Computed values

Sr3B2N4 (Pm-3m), electrons; HSE06+SOC; maximum PF/τ at room temperature: 2.6 ×10¹⁰ W/(m K² s); maximum PF/τ at 600 K: 7.0 ×10¹⁰ W/(m K² s); maximum PF/τ at 900 K: 13 ×10¹⁰ W/(m K² s)